Simulation summary

At the hybrid DFT (HSE06) level, a Si dangling bond (backed by three Si, a model of the Pb1 centre) near the interface of SiO2 on Si(001) under 1.5% biaxial tension (1.1 Å from interface 1 on the Si side) (remark: one site in one model; one charge is only metastable; this method failed its lab check) shows a vertical charge transition level above the Si VBM (charge -1 → 0) of 0.57 eV, an energy gained by relaxing the defect in charge state 0 from the geometry of charge state -1 of 0.45 eV and a ΔQ (0/-1) of 2.8 amu^½ Å.
At the hybrid DFT (HSE06) level, Si DB with Si_2O backbonding near the interface of HfO2/SiO2/Si(001) (0.6 Å inside the Si from interface 1, where its top (001) surface meets SiO2) (remark: one site in one model; this method failed its lab check) shows a vertical charge transition level above the Si VBM (charge +1 → 0) of 0.81 eV, an energy gained by relaxing the defect in charge state 0 from the geometry of charge state +1 of 0.40 eV, a vertical charge transition level above the Si VBM (charge 0 → +1) of -0.06 eV, an energy gained by relaxing the defect in charge state +1 from the geometry of charge state 0 of 0.47 eV and a ΔQ (+1/0) of 2.8 amu^½ Å.